AuCuGa2Ta8 (space group P422) (SL with (m, n) = (1, 1)) was studied in WC, where its density of states within about 0.4 eV of the Fermi energy equals 0.674 states/eV per atom.